DFT results

Compound	Space group	Case	Method	Density of electronic states g(E) within roughly 0.2 eV on either side of the Fermi level [states/eV per atom]
Nb3W4Mo	P4mm	(110) surface plane, film 11.2 angstroms in thickness	r²SCAN+D3(BJ)-ATM+SOC	0.706
SrCa2Ga2	I4/mmm	(100) surface plane, film 14.5 angstroms in thickness	DFT-r2SCAN	0.725